* PdSe2 (Pa-3), Sb substituting for Se, 1 in 16: AM05 density of states within about 0.4 eV of the Fermi level 0.545 states/eV per atom
* In2SeS (P3m1, trigonal), neutral missing In atom (v_In) (site 3 of 4), 32-atom cell: PBE+D3(BJ) (remark: doubtful: the moment doesn't fit the electron count, so bands are partly filled on this k-mesh) computed widest gap near the Fermi level 0.213 eV, computed gap between filled and empty levels 0.000 eV
* cubic SrTiO3, Hf-for-Ti substitution (Hf_Ti), 1 in 7: DFT (PBEsol) (remark: doubtful) substitution energy -0.79 eV
* B20-type RhGe(001), 9.7 Å film: DFT (PBEsol) surface energy 1.35 J/m²
* monoclinic CrCl3, sheet, 2 layers: DFT-LDA largest spin moment on one atom 2.634 μB
* GeSiO4 (Cmmm, orthorhombic): DFT (PBE) volume 8.9 Å³ per atom
* YScInN3 (P3m1), neutral In vacancy (site 2 of 2), 36-atom cell: r2SCAN+rVV10 (remark: doubtful: the moment doesn't fit the electron count, so bands are partly filled on this k-mesh) computed widest gap near the Fermi level 1.502 eV, computed gap between filled and empty levels 0.000 eV
* Cu (Fm-3m), (111) surface, 8.2 Å film: MACE-MPA-0 (machine-learned potential) surface energy 1.22 J/m²; vs measured: Cu (Fm-3m): mean surface energy 1.73 J/m² (at high temperature, in vacuum or inert gas, zero creep)
* Nb2CAs MAX phase (P63/mmc), neutral C vacancy, 32-atom cell: r2SCAN meta-GGA density of states within about 0.4 eV of the Fermi level 0.333 states/eV per atom
* BiSbTe4(010) (C2/m, monoclinic), 4.6 Å film: DFT (PBEsol) electron affinity 3.62 eV
* Sn3SeTe2(11-20) (P-3m1, trigonal), 6.7 Å film: DFT (PBE) work function 4.18 eV
* rock-salt PbS(001), 14.8 Å film: DFT (PBEsol) electron affinity 3.65 eV; vs measured: PbS (Fm-3m): electron affinity 4.6 eV (300 K)
* Ga4AlAs4Sb (P1, triclinic): DFT (PBEsol) lattice constant a 4.075 Å, lattice constant b 5.741 Å, lattice constant c 10.77 Å
* Cd4S3Se (Cm, monoclinic): DFT (PBEsol) formation energy -0.60 eV per atom
* Pt3NiSi4 (Pm, monoclinic): DFT (PBEsol) lattice constant a 5.461 Å, lattice constant b 3.527 Å, lattice constant c 5.877 Å, β of the conventional cell 90.23 °
* MgZnO2 (R-3m), neutral Mg vacancy, 28-atom cell: DFT (PBEsol) net spin moment of the cell 1.936 μB, largest spin moment on one atom 0.151 μB
* CsMgF3 (Pm-3m, cubic), In-for-Mg substitution (In_Mg), 12.5% In: DFT (PBEsol) computed widest gap near the Fermi level 3.609 eV, computed gap between filled and empty levels 0.270 eV
* CuAg2TaS2Te2 (Cmm2, orthorhombic): PBE0 (remark: doubtful: it includes the strain energy of another functional's geometry) energy of mixing from Cu3TaS2Te2 and Ag3TaS2Te2 in the Cmm2 structure -5.940 meV/atom
* CaWO4(001) (I41/a, tetragonal), 5.8 Å film: HSE06@PBE computed smallest direct gap 6.093 eV
* Nb2W2Te3Se5, sheet: DFT (PBE) (remark: doubtful) electron affinity 5.16 eV
* Cu2Zn (I4/mmm): DFT (PBE) density of states within about 0.2 eV of the Fermi level 0.297 states/eV per atom
* Li2CoCl4 (Cmmm), Fe substituting for Co, 1 in 4: MACE-MPA-0 (machine-learned potential) substitution energy -0.54 eV
* V2NbN3 (P-6m2, hexagonal), neutral missing N atom (Va_N) (next to 3 Nb and 3 V), 24-atom cell: DFT (PBE) mean outward shift of the defect site's first shell of neighbours 0.023 Å, largest shift of a host atom 0.062 Å
* In2TeSe (Pmn21, orthorhombic): HSE06@PBE computed widest gap near the Fermi level 0.897 eV, computed gap between filled and empty levels 0.897 eV
* TiSnPtSe6 (Cm, monoclinic), sheet, 2 layers: DFT-LDA electron affinity 5.16 eV
* Fe2AlO4 spinel, Ti-for-Al substitution (Ti_Al), 1 in 4: DFT (PBEsol) lattice constant a 8.293 Å, mean distance from the doped site to its 4 nearest neighbours 1.839 Å, change in volume per atom 1.239 %
* rock-salt NiH(001), 11.2 Å film: DFT (PBE) distance between the film's outermost nuclei 9.637 Å, shortest distance between two atoms 1.768 Å
* GaAl5N6 (Cm, monoclinic), O-for-N substitution (O_N) (site 4 of 6), 5.56% O: PBE+D3(BJ) computed widest gap near the Fermi level 3.394 eV, computed gap between filled and empty levels 0.000 eV
* K4TaNb3S12 (R3m, rhombohedral): DFT (PBEsol) formation energy -1.01 eV per atom
* InGaNSb (P3m1): MACE-MPA-0 (machine-learned potential) bulk modulus 55 GPa
* Fe2CoRh (Fm-3m, cubic): r2SCAN meta-GGA (remark: doubtful: it includes the strain energy of another functional's geometry) energy of mixing from FeRh and FeCo in the Pm-3m structure 33.13 meV/atom
* Mn2CoO3 (Immm, orthorhombic): PET-OMat-S (machine-learned potential) volume 11.0 Å³ per atom